First-principles data

Compound	Case	Functional	Remark	Result
zinc-blende carborundum	Zn substitutional on Si, 3C polytype, charge +1, spin 3/2, about Td symmetry, nucleus: Si with 4 C at 1.87 to 1.89 Å, 1.87 Å from the atom with the most spin, mean of 12 alike	DFT-HSE06	-	net spin on the atom (in its Voronoi cell) 0.006 electrons; net s spin on the atom (in its PAW sphere) -0.003 electrons; net p spin on the atom (in its PAW sphere) -0.002 electrons; net d spin on the atom (in its PAW sphere) 0.009 electrons
Si2N2O	recoiling O atom, sinoite structure, axes c < b < a, bonded to 2 Si, 200-atom cell at 0 K, kicked about 3° off [010], 74° from pointing at a bonded neighbour, on a line that passes 1.6 Å from the Si atom 0.4 Å ahead, one trajectory after a recoil of 18.8 eV	RPBE on r2SCAN geometries	not checked against measurements	energy stored in the relaxed damage 7.69 eV
amorphous In-Ga-Zn oxide (In:Ga:Zn = 1:4:1)	O atom (bonded to 2 Ga and 1 Zn; 3.12 Å from the defect) at interstitial H (charge -1; as a hydroxyl; nearest metals Zn at 2.3 Å, Ga at 2.3 Å, In at 2.5 Å, Ga at 2.8 Å and Ga at 3.0 Å)	DFT-r2SCAN	not checked against measurements; a learned potential made the glass; metals trap two of the electrons, and in HSE06 such forms are almost never as stable as charge +1; without the cell's charged background, about 0.2 eV higher per unit of positive charge; with the core hole its sign may differ	initial-state O 1s binding-energy shift (relative to its element's mean in the defect-free film) -0.21 eV; initial-state O 1s binding-energy shift (relative to the same atom without the defect) -0.06 eV
amorphous Ga-Zn oxide (Ga:Zn = 1:5)	O atom (bonded to 2 Ga and 2 Zn; to 2 Ga and 1 Zn without the defect; 3.54 Å from the defect) at interstitial H (charge -1; as a hydroxyl; nearest metals Zn at 2.4 Å, Zn at 2.6 Å, Zn at 2.7 Å, Zn at 2.7 Å and Zn at 2.7 Å)	DFT-r2SCAN	such values missed their lab check; a learned potential made the glass; metals trap two of the electrons, and in HSE06 such forms are almost never as stable as charge +1; includes a lasting rearrangement of the glass	quadrupole coupling C_Q of ¹⁷O 3.44 MHz; field-gradient asymmetry η 0.38
fluorinated monoclinic HfO2(-111), with 18.3 F per nm²	reaction Hf* + 4 F* + 2 PMe3(g) → Hf vacancy + HfF4(PMe3)2(g) at a top Hf atom (originally bonded to 6 F; already out on the surface, 6.3 Å from its lattice site), in a rebuilt form of the surface, 1.31 nm² cell	RPBE//r2SCAN+rVV10	not checked against measurements; the surface has many rebuilt forms, and lower ones may exist; the surface is metastable, as it has a lower form	overall reaction energy per atom removed 0.15 eV
In-O cleavage by aqueous acetic acid in an In(OH)2(H2O)-OIn(OH)2(H2O) cluster representing In2O3	3 extra explicit H2O, [etchant] = 1 M, incoming ligand coordinates to the metal first	PBE0-D3(BJ)/SMD//B3LYP-D4	this method missed its lab check; includes the metal's uptake of water; the metal may hold too few waters; forms with a further bridge, which can be much lower, were left out	Gibbs energy of the product complex relative to the separated reactants (25 °C) -55.5 kJ/mol
amorphous ternary oxide containing gallium and zinc in a mole ratio of 5 to 1	Zn atom (bonded to 4 O and 1 H; to 5 O without the defect; 1.93 Å from the defect) at an O vacancy with one H 3.9 Å away (charge -1; as H on metal; the missing O was bonded to 2 Ga and 2 Zn; the metals nearest to the vacant site are Ga at 1.4 Å, Ga at 1.7 Å, Ga at 2.1 Å, Ga at 3.0 Å and Ga at 3.6 Å)	DFT-r2SCAN	such values missed their lab check; a learned potential made the glass; metals trap two of the electrons	quadrupole coupling C_Q of ⁶⁷Zn -12.1 MHz; field-gradient asymmetry η 0.79
4H-SiC (P63mc) with Be on 6.25% of the C sites (3.0×10²¹ cm⁻³)	periodic array of neutral dopants, site beside 4 Si (quasi-cubic), at the undoped r2SCAN lattice, site symmetry 3m, no spin-orbit coupling	HSE06 on r2SCAN geometries	not checked against measurements; another form is close in energy, and other methods may prefer it; the valence band edge is ill-defined	calculated mean energy of the lowest minority-spin impurity band in the gap (above the valence band edge) 0.41 eV; calculated bottom of the lowest minority-spin impurity band in the gap (above the valence band edge) -0.53 eV; calculated top of the lowest minority-spin impurity band in the gap (above the valence band edge) 1.03 eV; filling of the lowest minority-spin impurity band in the gap 97 %; share on Be of the lowest minority-spin impurity band in the gap 26 %; share on Be's neighbors of the lowest minority-spin impurity band in the gap 37 %